HSE06 on r2SCAN geometries gives an O atom (bonded to 2 In and 1 Ga; to 2 In, 1 Ga and 1 Zn without the defect; 3.67 Å from the defect) at an O vacancy (charge +2; the missing O was bonded to 2 Ga and 1 Zn; nearest metals Ga at 1.9 Å, Zn at 1.9 Å, Ga at 2.0 Å, Zn at 3.2 Å and Zn at 3.3 Å) in melt-quenched amorphous InGaZnO4 (quench rate 3 K/ps) (remark: such values missed their lab check; a learned potential made the glass) a ¹⁷O QCC (C_Q) of 4.46 MHz.